Al$_3$InSb$_2$Bi$_2$ [Fmm2] was studied in r2SCAN, where its mean distance from Al to its 4 nearest neighbours equals 2.719 Å.

Within PBEsol, In₂AlGaS₄ [C2, monoclinic] is found to have a mean distance from Al to its 4 nearest neighbours of 2.273 Å and a mean distance from Ga to its 4 nearest neighbours of 2.295 Å.

Within r2SCAN, Ga$_3$AlSiO$_8$ [Cm] is found to have a mean distance from Al to its 4 nearest neighbours of 1.892 Å and a mean distance from Ga to its 4 nearest neighbours of 1.867 Å.

Within r2SCAN, InAl$_3$GaBAs$_6$ [Cm] is found to have a mean distance from Al to its 4 nearest neighbours of 2.454 Å and a mean distance from In to its 4 nearest neighbours of 2.562 Å.

Within r2SCAN, ScAl3N4 [Pm] is found to have a mean distance from Al to its 4 nearest neighbours of 1.912 Å.

Ga$_3$AlZn$_4$Y$_2$ [C222] was studied in r2SCAN, where its mean distance from Al to its 4 nearest neighbours equals 2.545 Å.

In₂AlGaPAs₃ [Cm] was studied in HSE06, where its mean distance from Al to its 4 nearest neighbours equals 2.459 Å and its mean distance from Ga to its 4 nearest neighbours equals 2.464 Å.

Within r2SCAN, In$_3$AlBa$_2$Se$_4$Te$_4$ [Pm] is found to have a mean distance from Al to its 4 nearest neighbours of 2.539 Å and a mean distance from In to its 4 nearest neighbours of 2.712 Å.

InAl2GaAsSb3 [Pm] was studied in r2SCAN, where its mean distance from Al to its 4 nearest neighbours equals 2.635 Å and its mean distance from Ga to its 4 nearest neighbours equals 2.631 Å.

Within HSE06, Ga$_2$AlCd$_3$Sb$_3$Te$_3$ [Cm] is found to have a mean distance from Al to its 4 nearest neighbours of 2.690 Å and a mean distance from Ga to its 4 nearest neighbours of 2.689 Å.

AlInSe$_2$ [Cm] was studied in HSE06, where its mean distance from Al to its 4 nearest neighbours equals 2.400 Å.

Al$_2$Li$_2$SeS$_3$ [C2] was studied in r2SCAN, where its mean distance from Al to its 4 nearest neighbours equals 2.293 Å.

GaAl$_3$P$_2$Sb$_2$ [C2] was studied in HSE06, where its mean distance from Al to its 4 nearest neighbours equals 2.519 Å and its mean distance from Ga to its 4 nearest neighbours equals 2.518 Å.

Al$_2$In$_3$Sb$_5$ [Cm] was studied in r2SCAN, where its mean distance from Al to its 4 nearest neighbours equals 2.691 Å.

Within r2SCAN, Al$_2$CuS$_3$Br [Cm] is found to have a mean distance from Al to its 4 nearest neighbours of 2.277 Å.

Within r2SCAN, In$_2$Al$_2$PAsSb$_2$ [Fmm2] is found to have a mean distance from Al to its 4 nearest neighbours of 2.564 Å.

Al2B2PAs3 [Cm] was studied in r2SCAN, where its mean distance from Al to its 4 nearest neighbours equals 2.376 Å.

Within HSE06, GaAlInAs$_2$P [Cm] is found to have a mean distance from Al to its 4 nearest neighbours of 2.458 Å and a mean distance from Ga to its 4 nearest neighbours of 2.465 Å.

Within r2SCAN, AlIn3SnO8 [Cm] is found to have a mean distance from Al to its 4 nearest neighbours of 1.811 Å.

Within HSE06, Ga$_3$AlAs$_2$Sb$_2$ [C2] is found to have a mean distance from Al to its 4 nearest neighbours of 2.564 Å and a mean distance from Ga to its 4 nearest neighbours of 2.562 Å.

Ga$_2$Al$_2$P$_2$AsSb [Pmm2] was studied in HSE06, where its mean distance from Al to its 4 nearest neighbours equals 2.466 Å.

GaAl$_2$InP$_4$ [Pmm2] was studied in r2SCAN, where its mean distance from Al to its 4 nearest neighbours equals 2.379 Å.

Within r2SCAN, In₂AlGaP₂Sb₂ [Cm] is found to have a mean distance from Al to its 4 nearest neighbours of 2.551 Å and a mean distance from Ga to its 4 nearest neighbours of 2.568 Å.

Ga$_5$Al$_3$Sr$_2$S$_{14}$ [P1] was studied in HSE06, where its mean distance from Al to its 4 nearest neighbours equals 2.254 Å.